Computed values

S on C's site in C (Fd-3m) (neutral) was studied in HSE06 (remark: from a small supercell, whose images affect the defect strongly; the force constants are rough), where its k_stretch(S–C) for the 3 nearest C atoms equals 22.3 eV/Å² and its k_stretch(S–C) for the 4th nearest C equals 7.1 eV/Å².